rev-vdW-DF2 gives Me3In on the clean (100) face of ZrN (undissociated, 0.73 molecules/nm²) (remark: at best metastable, as a reacted form is lower in r2SCAN+rVV10) a shortest In(adsorbate)-N(surface) bond length of 2.33 Å.

r²SCAN+rVV10 gives InMe3 adsorbed on α-cristobalite SiO2(101) with 4.9 NH2 per nm² (undissociated, 0.61 molecules/nm²) (remark: the surface is metastable, as it has a lower form) a shortest In(adsorbate)-N(surface) bond length of 2.37 Å and a largest Δd(In-C) on adsorption of 0.026 Å.